AsGa3P2 (P3m1, trigonal), neutral As-on-Ga antisite defect (site 4 of 6), supercell size: 48 atoms by r²SCAN → theoretical largest gap near E_F 0.298 eV, theoretical ε(lowest unoccupied) − ε(highest occupied) 0.298 eV
alpha-cristobalite GeO2 (P41212), H substituting for O, 1 in 16 by r²SCAN → net spin magnetic moment per cell 1 μ_B, largest atomic spin magnetic moment 0.142 μ_B
FePd3 (P63/mmc, hexagonal), Fe-site Cr, 1/6 substitution by PET-OMat-S (machine-learned potential) → substitution energy E_sub 0.24 eV
Al8C3N4 (R-3m), Ag substituting for Al (next to 3 C), 1 in 24 by HSE → substitution energy E_sub 6.19 eV
GdKNaO5Ta (P4/nmm, tetragonal) by r2SCAN0 → theoretical largest gap near E_F 5.889 eV, theoretical ε(lowest unoccupied) − ε(highest occupied) 5.889 eV, largest atomic spin magnetic moment 6.974 μ_B
Co2NiCuAl4 (P4mm) by r²SCAN → unit-cell parameter a 2.865 Å, unit-cell parameter c 11.52 Å
PtSc3Si2Zn3 (P31m, trigonal), neutral Sc vacancy, supercell size: 27 atoms by r²SCAN → average outward displacement of the defect's nearest neighbors -0.024 Å, maximum host-atom displacement 0.099 Å
BiF6Ni (R-3, rhombohedral), Ni-site Zn, 1/4 substitution by HSE (remark: doubtful: the cells may differ in a second way, such as a distortion that only some of them made, so their differences needn't come from the stated change) → largest atomic spin magnetic moment 0.920 μ_B
Al5Mn (P-62m, hexagonal), neutral Mn vacancy, supercell size: 36 atoms by PBEsol+DMFT → highest long-lived on-site d-electron moment in the paramagnetic (PM) phase 0.659 μ_B, highest instantaneous on-site magnetic moment of the d electrons 2.167 μ_B
Mn5Nb4Zr (P4/mmm, tetragonal) by r²SCAN → wavenumber of the lowest-lying optical phonon at the Brillouin zone centre (negative if imaginary) 60.64 cm^-1
Mn2CoGe (P4/mmm), neutral Co vacancy, 32-atom cell by GGA-PBEsol → average outward displacement of the defect's nearest neighbors -0.007 Å, maximum host-atom displacement 0.027 Å
NbSbSi (P4/nmm, tetragonal), (100) surface plane, 3.6 Å thick film by AM05 → DOS within ~0.2 eV of E_F 1.151 states/eV per atom
CaY2HfP4 (P2/m), Sc substituting for Hf, 1 in 4 by PET-OMAD-S (machine-learned potential) → substitution energy E_sub 0.08 eV
ordered W0.4Mo0.6 (I4/mmm, tetragonal), (110) surface plane, 6.7 Å thick film by r²SCAN → DOS within ~0.2 eV of E_F 0.856 states/eV per atom
Ag13In3 (Amm2, orthorhombic), neutral Ag vacancy (site 5 of 7), supercell size: 32 atoms by r²SCAN → DOS within ~0.4 eV of E_F 0.261 states/eV per atom
BiLi3O4 (I-43m, cubic) by SCAN (remark: doubtful: it includes the strain energy of another functional's geometry) → enthalpy of formation -1.65 eV atom⁻¹